Computed values

When CsCl-type BiLa is calculated with PBE, the formation energy per atom is -0.8 eV atom⁻¹. In the lab, BiLa (NaCl type, Fm-3m) shows a formation enthalpy of -53 kcal/mol.